DFT results

We ran HSE06 on the point defect V_Sb⁰ (site 3 of 3) in orthorhombic InAl₃PSb₃ (Pmm2) (pure-element reservoirs, 32-atom supercell) (remark: doubtful: it includes the strain energy of another functional's geometry) and found that its formation energy is 3.93 eV.
When the point defect Sc_V in orthorhombic CaV₂O₅ (Pmmn) (1-in-8 replacement) is calculated with PBEsol (remark: doubtful: the moment doesn't fit the electron count, so bands are partly filled on this k-mesh), the net μ_spin per cell is 0.847 μ_B and the maximum atom-resolved spin moment is 0.669 μ_B.
We ran PBEsol on trigonal Ca₂PdPtO₆ (P312) and found that its average high-frequency dielectric constant is 5.302 and its orientationally averaged refractive index in the long-wavelength limit is 2.303.
When the point defect Pb_Sc in NiAs-type scandium monotelluride (1-in-24 replacement) is calculated with HSE06, the electronic density of states near the Fermi level (within about 0.4 eV) is 0.527 states/eV per atom.
We ran r2SCAN on a hexagonal Mg₂InN(112̄0) slab (P6₃/mmc) (6.4 Å thick layer) and found that its average distance from each atom to its closest neighbor is 2.224 Å, its film thickness (nucleus to nucleus) is 4.560 Å and its shortest interatomic distance is 1.971 Å.
When a (110) film of lead hexafluorozirconate (roughly 9 Å in thickness, outermost F sites occupied by Br) is calculated with HSE06, the ionization energy is 7.91 eV.
When HfNi6Si6 (P6/mmm) is calculated with SevenNet-0 (machine-learned potential), the ΔH_f is -0.55 eV atom⁻¹.
We ran PBEsol on hexagonal ZrTaW₄ (P6₃mc) and found that its ΔH_f is -0.01 eV atom⁻¹.
We ran LDA on a sheet of astatine and found that its ionization energy is 6.11 eV.
We ran HISS on monoclinic V₄Co₃Pd₃ (Pm) and found that its calculated E_gap is 0.00 eV.
When a rhombohedral Ge₄S₂SeTe(112̄0) slab (R3m) (9.8 Å thick layer) is calculated with HSE06, the surface energy σ is 0.20 J m-2.
When rhombohedral NaSrPb₃B₃N₆ (R3̄m) is calculated with SCAN (remark: doubtful: it includes the strain energy of another functional's geometry), the mixing energy relative to NaSr₄B₃N₆ and NaPb₄B₃N₆ in the Im3̄m structure is -6.100 meV per atom.